With HSEsol, we obtain for Pb7AuSn8Te16 (Cm) (no spin) a ρ of 7.48 g/cm³.